BLYP gives cubic LiHfIrSn in F4̄3m a lowest optical phonon at the zone centre (negative if imaginary) of 126.8 cm⁻¹.
PBEsol gives tetragonal MgHgPb₂As₄ in I4̄ a lowest optical phonon at the zone centre (negative if imaginary) of 28.87 cm⁻¹.
HSE06 predicts that Re3Si in Fm-3m has a lowest optical phonon at the zone centre (negative if imaginary) of 125.4 cm⁻¹.
r2SCAN+D3(BJ) gives H5AsCl2 in Imm2 a lowest optical phonon at the zone centre (negative if imaginary) of 28.08 cm⁻¹.
SevenNet-0 (machine-learned potential) gives orthorhombic TaNiGe in Imm2 a lowest optical phonon at the zone centre (negative if imaginary) of 54.22 cm⁻¹.
PET-MAD-S 1.6 (machine-learned potential) gives Sr5PbS6 in P-31m a lowest optical phonon at the zone centre (negative if imaginary) of 44.78 cm⁻¹.
r2SCAN predicts that monoclinic MgCdZn₂Se₂S₂ in Cm has a lowest optical phonon at the zone centre (negative if imaginary) of 41.78 cm⁻¹, a mean electronic relative permittivity of 5.398 and a long-wavelength refractive index (mean over directions) of 2.323.
PBEsol gives orthorhombic Li₅MnPt₆ in Immm (remark: not the ground state) a lowest optical phonon at the zone centre (negative if imaginary) of 61.72 cm⁻¹.
PBEsol predicts that hexagonal TaZn₃ in P6̄m2 has a lowest optical phonon at the zone centre (negative if imaginary) of 72.46 cm⁻¹.
PBEsol gives tetragonal MgNi₂Al in P4/mmm a lowest optical phonon at the zone centre (negative if imaginary) of 171.2 cm⁻¹.
SG4 gives tetragonal TiNi₂Al₅ in I4/mmm a lowest optical phonon at the zone centre (negative if imaginary) of 174.7 cm⁻¹.
r2SCAN predicts that orthorhombic Co₂NiPtAl₄ in Pmm2 (remark: doubtful) has a lowest optical phonon at the zone centre (negative if imaginary) of 94.26 cm⁻¹.
PET-OMat-S (machine-learned potential) predicts that monoclinic MoFe₃B₄ in Pm has a lowest optical phonon at the zone centre (negative if imaginary) of 158.5 cm⁻¹.
r2SCAN gives trigonal Ba₂In₆Cd in P3̄m1 a lowest optical phonon at the zone centre (negative if imaginary) of 43.43 cm⁻¹.
MACE-MPA-0 (machine-learned potential) predicts that hexagonal Ti₃Ru₂Tl₃ in P6̄2m has a lowest optical phonon at the zone centre (negative if imaginary) of 48.93 cm⁻¹.
r2SCAN predicts that InAlO3 in R3c (-1.5% biaxial strain in the (0001) plane, other dimensions held) has a lowest optical phonon at the zone centre (negative if imaginary) of 155.1 cm⁻¹, a mean electronic relative permittivity of 3.796, a long-wavelength refractive index (mean over directions) of 1.948 and a birefringence (extraordinary less ordinary index) of -0.053.